First-principles data

PBEsol ΔSCF on r²SCAN geometries gives Mo at the In position adjacent to C at the O position in cubic indium sesquioxide (charge +3, on the In site with 6 O at 2.18 Å, atom: Mo with 1 C at 1.82 Å and 5 O at 2.02 to 2.13 Å, part of the defect) (remark: such values missed their lab check, which had only other elements; less sure, as charge may have moved towards the hole) a ΔEB(Mo 3d) relative to Mo_In (q = +3) of -2.07 eV.